Simulation summary

PBEsol0 gives the (11-20) surface of SiGe (P-6m2) (9.8 Å film, hydrogen-capped) a calculated band gap E$_g$ of 2.50 eV. As measured, Si0.5Ge0.5 (alloy, amorphous) has an optical gap of 1.43 eV (film, hydrogenated a-Si,Ge:H, about 50 at.% Ge, magnetron sputtered, Tauc plot).